First-principles data

At the HSE06+D3 level, Sc2C (discandium carbide) (P-3m1) shows a formation energy from the elements of -0.5 eV/atom.

At the r2SCAN level, Y3Ta3OsIr4PtSb6 (010) (Pmm2) (remark: may be polar) shows a γ_surf of 1.3 J/m².

At the HSE06 level, W6MoTe14 (P63/m) shows an average volume per atom of 27 Å3/atom.

According to r2SCAN, the (112) surface of CuAlO2 (I-42d) has a γ_surf of 1.3 J/m².

At the r2SCAN level, TiV6O8F6 (C2/m) shows a crystallographic density Dx of 3.79 g/cm³, an energy above the convex hull of competing phases of 53 meV per atom, a cohesive energy Ec of 5.86 eV/atom and a density of states at the Fermi level of 0.12 per eV per atom.

According to r2SCAN, ordered Hf0.25Zr0.75O2 (P1) has a formation energy from the elements of -3.7 eV/atom.

According to r2SCAN, Ni2CrMoO8 (Amm2) has an average volume per atom of 12 Å3/atom.

At the r2SCAN level, Be2H2Se (I-42d) shows a formation energy from the elements of -0.4 eV/atom.